First-principles data

r²SCAN+rVV10 gives a 5-layer stack of WS2 in AbA BcB CaC AcA BaB stacking (site letters run upward through the stack, cations lowercase and anions uppercase) (remark: not checked against measurements) a valence band maximum relative to the vacuum above (at Γ) of -5.290 eV, a share of the valence band maximum on layer 1 from the bottom of 3 %, a share of the valence band maximum on layer 2 from the bottom of 20 %, a share of the valence band maximum on layer 3 from the bottom of 40 %, a share of the valence band maximum on layer 4 from the bottom of 31 % and a share of the valence band maximum on layer 5 from the bottom of 6 %.

r²SCAN+rVV10 gives multilayer MoS₂ with 5 layers in AbA-BaB-AbA-BaB-AbA registry (site letters run upward through the stack, cations lowercase and anions uppercase) (remark: not checked against measurements) a valence band maximum relative to the vacuum above (at Γ) of -5.535 eV, a share of the valence band maximum on layer 1 from the bottom of 6 %, a share of the valence band maximum on layer 2 from the bottom of 26 %, a share of the valence band maximum on layer 3 from the bottom of 38 %, a share of the valence band maximum on layer 4 from the bottom of 26 % and a share of the valence band maximum on layer 5 from the bottom of 6 %.

DFT (LDA) gives a 5-layer stack of BN in Ab Ba Cb Bc Cb stacking (site letters run upward through the stack, cations lowercase and anions uppercase) (remark: not checked against measurements) a valence band maximum relative to the vacuum above of -6.126 eV and a conduction band minimum relative to the vacuum above of -2.109 eV.